First-principles data

Task: estimate the HSEsol result for tetragonal Zn4As2IBr (space group I-4, tetragonal) (remark: doubtful: it includes the strain energy of another functional's geometry).
Answer: energy of mixing from Zn2AsBr and Zn2AsI in the I-42d structure 5.156 meV/atom